First-principles data

the reaction RuO(Me-amd)* → Ru(Me-amd)* + O* on Ru(0001), Me-amd: N,N'-dimethylacetamidinate | harmonic transition-state theory on RPBE//rev-vdW-DF2 | log10 of the forward rate constant in s⁻¹ (200 °C) 7.0 | log10 of the forward rate constant in s⁻¹ (300 °C) 8.0 | log10 of the forward rate constant in s⁻¹ (400 °C) 8.7 | log10 of the backward rate constant in s⁻¹ (300 °C, per site at unit coverages) 4.9
H₂O on fluorinated monoclinic ZrO₂(001) with F_br at 7.5 nm⁻², non-dissociative adsorption, θ = 0.93 nm⁻² | rev-vdW-DF2//r2SCAN+rVV10 (remark: not checked against measurements) | adsorption energy (negative if bound) -1.10 eV
hydroxylated monoclinic HfO2(001), with 7.6 bridging OH per nm², C atom (in C3H9Si; bonded to 3 H and Si; one of 3 alike) of reacted SiMe3Cl (split into C3H9Si (on O) and Cl (on Hf)), coverage 0.95 per nm² | r2SCAN ΔSCF on r2SCAN+rVV10 geometries (remark: not checked against measurements; other products may be lower) | core-level C 1s binding-energy shift (relative to C bonded to 3 H and Si in gaseous SiMe3Cl) -1.29 eV | initial-state part of the C 1s shift (relative to C bonded to 3 H and Si in gaseous SiMe3Cl) -0.09 eV | final-state (screening) part of the C 1s shift (relative to C bonded to 3 H and Si in gaseous SiMe3Cl) -1.20 eV
P substituting for Co at the Σ11 (113)[1-10] symmetric tilt grain boundary in fluorite CoSi2, 1.07 solute atoms per nm² | PBEsol + Landauer transport (remark: the same calculation in r2SCAN missed its lab check on pure metals' clean boundaries; may not be converged) | specific resistance added to the clean boundary's -0.010 fΩ m² | specific resistance 1.86 fΩ m² | mean electron reflection probability 60.2 % | Landauer conductance per area 0.3230 ×10¹⁵ S/m²
MoSi₂ (molybdenum disilicide) (I4/mmm), free-standing 0.91 nm thick (110) film, 4-layer slab | DFT-r2SCAN | density of states at the Fermi level 0.308 states/(eV atom)
NH₃ adsorbed on the Al/Ni termination of NiAl(110) | optB88-vdW//rev-vdW-DF2 (remark: the same calculation in rev-vdW-DF2 missed its lab check) | adsorption energy (negative if bound) -0.88 eV
isolated neutral Xe–Re atom pair, lowest-energy electronic solution found | scalar-relativistic r2SCAN | highest occupied orbital energy (0.4 Å apart) -2.75 eV | highest occupied orbital energy (0.45 Å apart) -5.37 eV | highest occupied orbital energy (0.5 Å apart) -3.78 eV | highest occupied orbital energy (0.6 Å apart) -1.35 eV | highest occupied orbital energy (0.7 Å apart) -3.31 eV | highest occupied orbital energy (0.8 Å apart) -3.69 eV
amorphous mixed oxide of indium, gallium and zinc in the atomic proportions 5:1:6, O atom (bonded to 1 In and 3 Zn; 2.67 Å from the defect) at an O vacancy holding two H (charge +2; as one H on metal and a hydroxyl; the missing O was bonded to 1 In and 3 Zn; nearest metals Zn at 1.8 Å, In at 2.0 Å, Zn at 2.4 Å, Zn at 2.4 Å and In at 3.6 Å) | DFT-r2SCAN (remark: such values missed their lab check; a learned potential made the glass; includes a lasting rearrangement of the glass; the sign means little, as η is near 1) | quadrupole coupling C_Q of ¹⁷O -3.46 MHz | field-gradient asymmetry η 0.92
3-atom Co cluster adsorbed on F-passivated Si(100)-2×1, one F bonded to every dimer atom, lowest-energy configuration found, surface reaction allowed | r2SCAN+rVV10 (remark: an atom lies within the surface; it reacts with the surface, and a lower structure may well be missing) | shortest Co-Co distance within the cluster 2.35 Å | shortest distance to a surface Si atom 2.17 Å | net Hirshfeld spin moment on the cluster 2.8 μB | adhesion energy against the free cluster frozen in this shape (positive if bound) 7.43 eV
MeSH adsorbed on α-cristobalite SiO2(101) with 2.4 OSiMe3 and 2.4 OH per nm², non-dissociative adsorption, θ = 0.61 nm⁻² | r2SCAN+rVV10 (remark: distant slab atoms move, so it may depend on the cell's size; one of several forms of this termination) | shortest hydrogen bond (O-H···S, from the surface's H to the acceptor) 2.26 Å | largest change in S-H bond length on adsorption 0.005 Å | largest change in S-C bond length on adsorption 0.002 Å | largest change in C-H bond length on adsorption 0.000 Å
W (tungsten) (Im3̄m), Rh on W's site at the 1/2⟨111⟩ edge dislocation, Burgers vector b = 1/2⟨111⟩, ξ = ⟨112⟩, glide on (110), linear defect density of 1 per 7.7 Å | DFT-PBEsol (remark: the same calculation in r2SCAN missed its lab check) | binding energy to the dislocation (positive if they attract) 1.48 eV
β-ZrF4(100), ligand transfer F* + AlCl(CH3)2 → Cl* + AlF(CH3)2, which hands Cl to a top Zr atom (originally bonded to 6 F; already with 1 Cl in place of as many F), 1.54 nm² cell | transition-state theory on HSE06-D3(BJ)//r2SCAN+rVV10 (remark: r2SCAN+rVV10 missed its lab check on barriers; a higher saddle may lie on the way; a lower path may exist; the products lie above the transition state) | log10 of the rate constant of crossing the barrier in s⁻¹ (from the adsorbed state, 150 °C) 4.7 | log10 of the rate constant of crossing the barrier in s⁻¹ (from the adsorbed state, 250 °C) 6.1 | log10 of the rate constant of crossing the barrier in s⁻¹ (from the adsorbed state, 350 °C) 7.1
non-polar orthorhombic HfO₂ (space group Pbcn) doped with 6.25 cat.% Ti, in-plane lattice fixed to the polar phase's (111) plane at +3% biaxial strain, most stable orientation of this phase, one Hf₃₀Ti₂O₆₄ special quasirandom structure | DFT (LDA) (remark: not checked against measurements) | shortest edge of the pseudocubic cell 4.944 Å | middle edge of the pseudocubic cell 5.122 Å | longest edge of the pseudocubic cell 5.502 Å
non-polar orthorhombic (Pbcn) HfO2 with Al on 12.5% of the cation sites and compensating vacancies on 3.12% of the O sites, with the dopants clustered on neighbouring sites, stress-free, Hf28Al4O62 cell | DFT-r2SCAN (remark: not checked against measurements) | energy relative to the polar Pca21 phase 3.4 meV per formula unit
amorphous InGaZnO4, O atom (bonded to 1 In, 2 Ga and 1 Zn; 3.28 Å from the defect) at interstitial H (charge -1; as a hydroxyl; nearest metals Zn at 2.5 Å, Zn at 2.6 Å, In at 2.6 Å, In at 2.8 Å and Ga at 2.9 Å) | DFT-r2SCAN (remark: not checked against measurements; a learned potential made the glass; metals trap two of the electrons, and in HSE06 such forms are almost never as stable as charge +1; includes a lasting rearrangement of the glass; without the cell's charged background, about 0.2 eV higher per unit of positive charge; with the core hole its sign may differ) | initial-state O 1s binding-energy shift (relative to its element's mean in the defect-free film) 0.25 eV | initial-state O 1s binding-energy shift (relative to the same atom without the defect) -0.06 eV
(311) twin boundary in rutile TiO2 | DFT-PBEsol (remark: not checked against measurements; may depend on the cell's size; the cut leaves faces that lie above the crystal's plain ones) | work of separation 1.72 J/m²
NiSi (nickel monosilicide) (Pnma), free-standing 0.64 nm diameter [100] nanowire, 14 atoms per unit cell, composition Ni₇Si₇ | RPBE on rescaled r2SCAN geometries (remark: this method missed its lab check on elements' work functions; partly reconstructed from the ideal cut) | work function 4.57 eV
elementary step Mo(C₆H₆)₂* → Mo(C₆H₆)* + C₆H₆* on Mo(110) in the presence of 1.7 preadsorbed C₆H₆ per nm², surface cell area 1.75 nm² | optB88-vdW//rev-vdW-DF2 (remark: the same calculation in rev-vdW-DF2 missed its lab check on clean surfaces' barriers; DFT didn't follow the whole path) | energy of the transition state relative to the gas-phase reactant -1.98 eV
(Al_Hf, V_O) defect pair at the 180° domain wall parallel to (100) in the polar orthorhombic Pca2₁ phase of HfO₂, with the tetragonal pattern reversed and the polar layers in register, charge +1, defect at (0, 0, 0) and (0.25, -0.25, 0.25) of the non-polar parent's cell, 3-fold O site, one defect per 51 Å² of wall | r2SCAN+rVV10 (remark: the defect changes its form as the wall passes) | shortest bond of Al (at its best place at the wall) 1.80 Å | Bader charge of Al (at its best place at the wall) 2.59 e | shortest bond of Al (in its preferred domain) 1.81 Å | Bader charge of Al (in its preferred domain) 2.59 e
interstitial C at the asymmetric 52.2° grain boundary (3 -4 0)/(2 -11 10) (Σ75) in CsCl-type RuAl, site ranked 3 of 125 from the most stable by a learned potential, 0.75 solute atoms per nm² | LAK + Landauer transport (remark: the same calculation in r2SCAN missed its lab check on pure metals' clean boundaries) | specific resistance added to the clean boundary's 0.109 fΩ m² | specific resistance 1.52 fΩ m² | mean electron reflection probability (incident from the (3 -4 0) grain) 67.3 % | mean electron reflection probability (incident from the (2 -11 10) grain) 67.5 % | Landauer conductance per area 0.4425 ×10¹⁵ S/m²
gas-phase dissociative electron attachment e⁻ + Hf(NEtMe) → Hf + NEtMe⁻ | ωB97M-V//ωB97X-D3(BJ) (remark: not checked against measurements; an atom's spin-orbit lowering may be too small) | thermochemical threshold energy at 0 K 3.26 eV
bare Cu(111), reaction [C2F3O2]* + HfCl4 → Cl* + [C2F3O2]HfCl3* at a full inhibitor layer of CF3COOH (bound by CF3COOH → C2O2F3* + ½ H2; 6.1 per nm²), 1.48 nm² cell, gas at 10 Pa | transition-state theory on optB88-vdW//r2SCAN+rVV10 (remark: not checked against measurements; a chelated product may be lower; from a constrained structure, not a true saddle; the top may be a constrained point on the way into the layer; with estimated vibrations) | log10 of the net rate per site in s⁻¹, ignoring competing reactions (150 °C) -15.8 | log10 of the net rate per site in s⁻¹, ignoring competing reactions (250 °C) -12.7 | log10 of the net rate per site in s⁻¹, ignoring competing reactions (350 °C) -10.7
Al on Ta's site in a stack of amorphous HfO₂ between TaN(001) electrodes with 4.8 more O per nm², interface 1, electrode-side interfacial plane, coordination 5 N + 1 O, 8.0×10^13 cm^-2 | DFT-HSE06 (remark: one site in one model; a hybrid's energy for a metal is a doubtful reference; not checked against measurements) | formation energy at the electrode's Fermi level (against fcc Al and bcc Ta) -0.23 eV
the gas-phase dissociative electron attachment e⁻ + MgH → Mg + H⁻ | ωB97M-V//ωB97X-D3(BJ) (remark: not checked against measurements) | thermochemical threshold energy at 0 K 0.39 eV